Calculated properties

- 1T-palladium diselenide, nanosheet, 3-layer stack: r²SCAN+rVV10 density of states within about 0.2 eV of the Fermi level 0.387 states/eV per atom